DFT results

DFT (PBEsol) run on CsYIn2I5Br [P1] finished: ⟨dNN⟩ for I = 3.017 Å
r2SCAN meta-GGA run on orthorhombic MgCs2IBr3 [Immm] finished: ⟨dNN⟩ for I = 2.895 Å
r2SCAN meta-GGA run on monoclinic ordered CsHgBrI0.5Cl1.5 [Pm] finished: ⟨dNN⟩ for I = 2.749 Å, ⟨dNN⟩ for Cl = 2.482 Å
r2SCAN meta-GGA run on monoclinic ordered CsHgBrI1.5Cl0.5 [Pm] finished: ⟨dNN⟩ for I = 2.758 Å, ⟨dNN⟩ for Cl = 2.475 Å